Computed values

[DFT-r2SCAN] 1T-HfS2 (P-3m1), sheet, 2 layers: electron effective mass = 0.45 m₀